| Compound | Symmetry | System | Method | Remark | Result |
|---|---|---|---|---|---|
| bare Cu(111) surface | - | C atom (bonded to 2 H, N and C; one of 4 alike) of intact adsorbed SiH2(NEt2)2, adsorption density 0.67 nm⁻² | RPBE ΔSCF on r2SCAN+rVV10 geometries | not checked against measurements | core-level C 1s binding-energy shift (relative to C bonded to 2 H, N and C in gaseous SiH2(NEt2)2, after adding the adsorbate-free surface's work function) -0.55 eV |
| clean (111)-oriented Cu2O surface | - | C atom (in C5H8N2; bonded to H, C and N; one of 2 alike) of reacted 1,3-dimethylimidazol-2-ylidene (turned into C5H8N2O (with O from the slab, with no bond to the surface)), adsorption density 0.81 nm⁻² | HSE06 ΔSCF on r2SCAN+rVV10 geometries | not checked against measurements; another termination may be more stable; the surface is metastable, as it has a lower form; includes a rearrangement of the slab; other products may be lower; less sure, as electrons probably drifted into a level that the hole pulls down | core-level C 1s binding-energy shift (relative to C bonded to H, C and N in gaseous IMe) 0.53 eV |
| (111) surface of iridium with 25% of its fcc hollows occupied by oxygen in a 2×2 superstructure | - | C atom (in CO; bonded to O, and to O and Ir of the surface) of reacted dicobalt hexacarbonyl tert-butylacetylene (split into C10H10Co2O4 (on Ir), CO (on Ir and O) and CO2 (with O from the slab, with no bond to the surface)), adsorption density 0.98 nm⁻² | RPBE ΔSCF on r2SCAN+rVV10 geometries | not checked against measurements; other products may be lower | core-level C 1s binding-energy shift (relative to C bonded to O and Co in gaseous CCTBA, a mean over 6 such atoms, after adding the adsorbate-free surface's work function) -1.32 eV |
| adsorbate-free 4H-SiC(11-20) surface | - | C atom (in CH3In; bonded to 3 H and In) of reacted InMe3 (split into CH3In (on C and Si), CH3 (on Si) and CH3 (on C)), adsorption density 0.93 nm⁻² | HSE06 ΔSCF on r2SCAN+rVV10 geometries | not checked against measurements; other products may be lower | core-level C 1s binding-energy shift (relative to C bonded to 3 H and In in gaseous InMe3) -0.51 eV |
| pristine α-Al2O3(0001) | - | C atom (bonded to 3 H and C; one of 8 alike) of intact adsorbed Ti(OiPr)4, adsorption density 0.73 nm⁻² | r2SCAN ΔSCF on r2SCAN+rVV10 geometries | not checked against measurements | core-level C 1s binding-energy shift (relative to C bonded to 3 H and C in gaseous Ti(OiPr)4) -0.20 eV; initial-state part of the C 1s shift (relative to C bonded to 3 H and C in gaseous Ti(OiPr)4) 0.60 eV |
| bare W(110) surface | - | C atom (bonded to 2 H, C and I) of intact adsorbed EtI, adsorption density 0.88 nm⁻² | RPBE ΔSCF on r2SCAN+rVV10 geometries | not checked against measurements; at best metastable, as a reacted form is lower | core-level C 1s binding-energy shift (relative to C bonded to 2 H, C and I in gaseous EtI, after adding the adsorbate-free surface's work function) -2.86 eV |
| hydroxylated α-cristobalite SiO2(101) (single silanols, 4.9 OH/nm²) | - | C atom (in C6H13O3V; bonded to H, O and 2 C) of the adsorbed product of the step O-VO(OiPr)2* + H → O-VO(OiPr)(OCMe2)* + H2 (earlier: VO(OiPr)3 binds at O-H and loses OiPr as iPrOH), adsorption density 0.61 nm⁻² | PBEsol ΔSCF on r2SCAN+rVV10 geometries | not checked against measurements; the product may have lower forms | core-level C 1s binding-energy shift (relative to C bonded to H, O and 2 C in gaseous VO(OiPr)3) -0.45 eV |
| SiO2 on 4H-SiC(0001) and (000-1) (model 4) | - | C atom (bonded to 1 H at 1.09 Å and 3 C at 1.63 to 1.65 Å; bonded to the added H; 0.9 Å into the 4H-SiC from the interface at the Si face (0001) of 4H-SiC) at a regular C-C bond with added 2 H (charge +2; 0.1 Å into the 4H-SiC from the interface at the Si face (0001) of 4H-SiC) in a stack | PBEsol ΔSCF on HSE06 geometries | atoms' shifts narrowly missed their lab check; one small model of the interface; a bond of the stack has broken; the named bond stays whole, and another breaks | core-level C 1s binding-energy shift (relative to the same atom without the defect) 0.87 eV; initial-state part of the C 1s shift (relative to the same atom without the defect) 0.89 eV; final-state (screening) part of the C 1s shift (relative to the same atom without the defect) -0.02 eV |
| Si(100)-(2×1), with one OH and one H on each dimer, and every OH on the same side of the row | - | C atom (in a molecule with no bond to the surface; bonded to 3 H and O) of intact adsorbed SiMe3(OMe), coverage 0.85 per nm² | r2SCAN ΔSCF on r2SCAN+rVV10 geometries | not checked against measurements; the surface is metastable, as it has a lower form | core-level C 1s binding-energy shift (relative to C bonded to 3 H and O in gaseous SiMe3(OMe)) -0.30 eV; initial-state part of the C 1s shift (relative to C bonded to 3 H and O in gaseous SiMe3(OMe)) 0.98 eV; final-state (screening) part of the C 1s shift (relative to C bonded to 3 H and O in gaseous SiMe3(OMe)) -1.28 eV |
| bare Ge(100), with buckled dimers (p(2×2)) | - | C atom (bonded to 2 C and Co, and to Ge of the surface) of intact adsorbed dicobalt hexacarbonyl tert-butylacetylene, coverage 0.78 per nm² | r2SCAN ΔSCF on r2SCAN+rVV10 geometries | not checked against measurements; partly dissociated, with a bond stretched by over 18% | core-level C 1s binding-energy shift (relative to C bonded to 2 C and 2 Co in gaseous CCTBA) -1.67 eV; initial-state part of the C 1s shift (relative to C bonded to 2 C and 2 Co in gaseous CCTBA) 0.21 eV; final-state (screening) part of the C 1s shift (relative to C bonded to 2 C and 2 Co in gaseous CCTBA) -1.88 eV |
| bare Co(0001) surface | - | C atom (in CH3; bonded to 3 H, and to 3 Co of the surface) of the adsorbed product of the step AlMe3 → AlMe2* + Me*, adsorption density 1.19 nm⁻² | RPBE ΔSCF on r2SCAN+rVV10 geometries | not checked against measurements; the product may have lower forms | core-level C 1s binding-energy shift (relative to C bonded to 3 H and Al in gaseous AlMe3, after adding the adsorbate-free surface's work function) -0.80 eV |
| Ru(0001), with a quarter layer of O in hcp hollows (2×2) | - | C atom (bonded to H and 2 C) of intact adsorbed Pt(MeCp)Me3, coverage 0.99 per nm² | PBEsol ΔSCF on r2SCAN+rVV10 geometries | not checked against measurements; partly dissociated, with a bond stretched by over 18% | core-level C 1s binding-energy shift (relative to C bonded to H, 2 C and Pt in gaseous Pt(MeCp)Me3, 1.43, 1.43 and 2.33 Å from its heavy neighbours, after adding the adsorbate-free surface's work function) -1.42 eV |
| amorphous Ta2O5 with 4.7 OH groups/nm² | - | C atom (in C9H24N3Zr; bonded to 2 H, N and C; one of 3 alike) of the adsorbed product of the step O-H* + Zr(NEtMe)4 → O-Zr(NEtMe)3* + HNEtMe, adsorption density 0.79 nm⁻² | PBEsol ΔSCF on r2SCAN+rVV10 geometries | not checked against measurements; one small patch, and a learned potential made the glass; the surface is metastable, as it has a lower form; the product may have lower forms | core-level C 1s binding-energy shift (relative to C bonded to 2 H, N and C in gaseous Zr(NEtMe)4) -0.75 eV |
| Mo(110), with half a layer of O in threefold hollows (2×1) | - | C atom (in C3H8N; bonded to 3 H and N) of reacted Zr(NEtMe)4 (split into C9H24N3Zr (on Mo and O) and C3H8N (on Mo)), coverage 0.55 per nm² | RPBE ΔSCF on r2SCAN+rVV10 geometries | not checked against measurements; other products may be lower | core-level C 1s binding-energy shift (relative to C bonded to 3 H and N in gaseous Zr(NEtMe)4, a mean over 4 such atoms, after adding the adsorbate-free surface's work function) -0.82 eV |
| clean (110)-oriented InAs surface | - | C atom (in CH3; bonded to 3 H, and to In of the surface) of the adsorbed product of the step InMe3 → InMe2* + Me*, adsorption density 0.64 nm⁻² | HSE06 ΔSCF on r2SCAN+rVV10 geometries | not checked against measurements; the product may have lower forms | core-level C 1s binding-energy shift (relative to C bonded to 3 H and In in gaseous InMe3) -1.63 eV |
| hydroxylated bixbyite Y2O3(111), with 3.1 bridging OH per nm² | - | C atom (in C2H3O2; bonded to 3 H and C) of reacted acetic acid (split into C2H3O2 (on Y) and H (on O)), coverage 0.52 per nm² | HSE06 ΔSCF on r2SCAN+rVV10 geometries | not checked against measurements; other products may be lower | core-level C 1s binding-energy shift (relative to C bonded to 3 H and C in gaseous AcOH) -1.62 eV |
| Cl-terminated Si0.5Ge0.5(100)-(2×1) (one Cl per dimer atom) | - | C atom (in C4H10AlO; bonded to H, O and 2 C) of reacted AlMe2(OiPr) (split into C4H10AlClO (with Cl from the slab, with no bond to the surface) and CH3 (on Ge)), adsorption density 0.82 nm⁻² | r2SCAN ΔSCF on r2SCAN+rVV10 geometries | not checked against measurements; one random arrangement of the alloy; other products may be lower | core-level C 1s binding-energy shift (relative to C bonded to H, O and 2 C in gaseous AlMe2(OiPr)) -0.68 eV; initial-state part of the C 1s shift (relative to C bonded to H, O and 2 C in gaseous AlMe2(OiPr)) 0.46 eV; final-state (screening) part of the C 1s shift (relative to C bonded to H, O and 2 C in gaseous AlMe2(OiPr)) -1.14 eV |
| pristine hexagonal La2O3(0001) | - | C atom (bonded to 3 H and Si; one of 3 alike) of intact adsorbed SiMe3(NMe2), adsorption density 0.83 nm⁻² | HSE06 ΔSCF on r2SCAN+rVV10 geometries | not checked against measurements; a little less sure, as it converged slowly | core-level C 1s binding-energy shift (relative to C bonded to 3 H and Si in gaseous SiMe3(NMe2)) -0.68 eV |
| bare Rh(111) surface | - | C atom (in CH3; bonded to 3 H, and to 2 Rh of the surface) of the adsorbed product of the step OMe* → O* + CH3* (earlier: OMe is adsorbed alone), adsorption density 1.01 nm⁻² | PBEsol ΔSCF on r2SCAN+rVV10 geometries | not checked against measurements; the product may have lower forms | core-level C 1s binding-energy shift (relative to C bonded to 3 H and O in gaseous MeOH, after adding the adsorbate-free surface's work function) -3.63 eV |
| pristine β-Si3N4(0001) | - | C atom (bonded to 3 H and N; one of 8 alike) of intact adsorbed Hf(NMe2)4, adsorption density 0.67 nm⁻² | HSE06 ΔSCF on r2SCAN+rVV10 geometries | not checked against measurements; the surface is metastable, as it has a lower form; partly dissociated, with a bond stretched by over 18% | core-level C 1s binding-energy shift (relative to C bonded to 3 H and N in gaseous Hf(NMe2)4, a mean over 8 such atoms) 0.29 eV |
| bare bixbyite In2O3(111) | - | C atom (in CHO2; bonded to H and 2 O) of reacted HCOOH (split into CHO2 (on In) and H (on O)), coverage 0.56 per nm² | r2SCAN ΔSCF on r2SCAN+rVV10 geometries | not checked against measurements; other products may be lower; less sure, as electrons probably drifted into a level that the hole pulls down | core-level C 1s binding-energy shift (relative to C bonded to H and 2 O in gaseous HCOOH) -1.82 eV; final-state (screening) part of the C 1s shift (relative to C bonded to H and 2 O in gaseous HCOOH) -2.09 eV |
| bare C54-TiSi2(001) | - | C atom (bonded to 2 H and 2 C; one of 2 alike) of intact adsorbed BuSH, coverage 0.64 per nm² | PBEsol ΔSCF on r2SCAN+rVV10 geometries | not checked against measurements; the thin slab distorts; the surface is metastable, as it has a lower form; the hole is probably overscreened in this small cell | core-level C 1s binding-energy shift (relative to C bonded to 2 H and 2 C in gaseous BuSH, the lower in binding energy of 2 such, after adding the adsorbate-free surface's work function) -1.17 eV |
| hydroxylated monoclinic HfO2(001) surface (7.6 bridging OH/nm²) | - | C atom (bonded to 3 F and C; C-F 1.33 to 1.37 Å, C-C 1.53 Å) of intact adsorbed hexafluoroacetylacetone (enol), adsorption density 0.95 nm⁻² | PBEsol ΔSCF on r2SCAN+rVV10 geometries | not checked against measurements; at best metastable, as a reacted form is lower | core-level C 1s binding-energy shift (relative to C bonded to 3 F and C in gaseous Hhfac, 1.34, 1.34, 1.34 and 1.52 Å from its heavy neighbours) -1.87 eV |
| bare Al(111) surface | - | C atom (bonded to 3 H and C; one of 2 alike) of intact adsorbed AlMe2(OiPr), adsorption density 0.91 nm⁻² | RPBE ΔSCF on r2SCAN+rVV10 geometries | not checked against measurements; the hole is probably overscreened in this small cell | core-level C 1s binding-energy shift (relative to C bonded to 3 H and C in gaseous AlMe2(OiPr), after adding the adsorbate-free surface's work function) -0.95 eV |
| bare Pnma-NiSi(010) (shortest cell edge along b) | - | C atom (bonded to 2 H, C and S) of intact adsorbed BuSH, adsorption density 0.89 nm⁻² | PBEsol ΔSCF on r2SCAN+rVV10 geometries | not checked against measurements; the thin slab distorts; the surface is metastable, as it has a lower form; at best metastable, as a reacted form is lower | core-level C 1s binding-energy shift (relative to C bonded to 2 H, C and S in gaseous BuSH, after adding the adsorbate-free surface's work function) -1.22 eV |
| bare Ta(110) surface | - | C atom (in C6H14NSi; bonded to 3 H and C; one of 4 alike) of reacted SiH3(NiPr2) (split into C6H14NSi (on Ta) and 3 × H (on Ta)), adsorption density 0.81 nm⁻² | RPBE ΔSCF on r2SCAN+rVV10 geometries | not checked against measurements; other products may be lower; the hole is probably overscreened in this small cell; a charge-transfer final state, so the main line may lie higher | core-level C 1s binding-energy shift (relative to C bonded to 3 H and C in gaseous SiH3(NiPr2), after adding the adsorbate-free surface's work function) -0.87 eV |
| bare monoclinic ZrO2(-111) | - | C atom (bonded to 2 H, C and S) of intact adsorbed BuSH, coverage 0.75 per nm² | PBEsol ΔSCF on r2SCAN+rVV10 geometries | not checked against measurements; at best metastable, as a reacted form is lower | core-level C 1s binding-energy shift (relative to C bonded to 2 H, C and S in gaseous BuSH) -0.66 eV |
| clean (110)-oriented InP surface | - | C atom (in C2H6In; bonded to 3 H and In; C-In 2.17 Å) of the adsorbed product of the step InMe3 → InMe2* + Me*, adsorption density 0.68 nm⁻² | PBEsol ΔSCF on r2SCAN+rVV10 geometries | not checked against measurements; the product may have lower forms | core-level C 1s binding-energy shift (relative to C bonded to 3 H and In in gaseous InMe3) -0.67 eV |
| C | Fd-3m | B on C's site next to Sn on C's site, charge +1, atom: C with 1 B at 1.53 Å, 3 C at 1.54 to 1.59 Å and 1 Sn at 2.48 Å, 1.5 Å from the defect | HSE06 ΔSCF on r2SCAN geometries | such values missed their lab check; one k-point can split like atoms by about 0.3 eV | core-level C 1s binding-energy shift (relative to the perfect crystal) 0.64 eV |
| GaN(0001) with OH (θ = 3/4) and H2O (θ = 1/4) coadsorbed on separate top-layer Ga atoms | - | C atom (in C2H5Zn; bonded to 3 H and C) of the adsorbed product of the step O-H* + ZnEt2 → O-ZnEt* + C2H6, adsorption density 0.95 nm⁻² | PBEsol ΔSCF on r2SCAN+rVV10 geometries | not checked against measurements; the slab has an unscreened polarization field; the surface is metastable, as it has a lower form; the product may have lower forms | core-level C 1s binding-energy shift (relative to C bonded to 3 H and C in gaseous ZnEt2) -1.31 eV |
| TiO2(101) (anatase, clean surface) | - | C atom (in C2H6N; bonded to 3 H and N; one of 4 alike) of the adsorbed product of the step Hf(NMe2)3* → Hf(NMe2)2* + NMe2* (earlier: Hf(NMe2)4 dissociates at its bond to NMe2), adsorption density 0.86 nm⁻² | HSE06 ΔSCF on r2SCAN+rVV10 geometries | not checked against measurements; the product may have lower forms | core-level C 1s binding-energy shift (relative to C bonded to 3 H and N in gaseous Hf(NMe2)4, a mean over 8 such atoms) -0.36 eV |
| zinc-blende ZnS(110) at 1 ML H2S (one per top Zn), a third of it split into SH and H | - | C atom (in C2H6S; bonded to 2 H, C and S) of reacted EtSH (bonded to the surface, from which H2S came loose), adsorption density 0.82 nm⁻² | HSE06 ΔSCF on r2SCAN+rVV10 geometries | not checked against measurements; the surface is metastable, as it has a lower form; other products may be lower | core-level C 1s binding-energy shift (relative to C bonded to 2 H, C and S in gaseous EtSH) -1.08 eV |